Q: What does DFT (r2SCAN) give for BeCu (#221) (under uniaxial tension along [110], all other stress components relaxed) (remark: past the first instability in r2SCAN)?
A: The distance between the Cu-Be neighbours that the load stretches most (at 22.5% tensile strain) is 2.623 Å and the distance between the Cu-Be neighbours that the load stretches most (at 25% tensile strain) is 2.661 Å.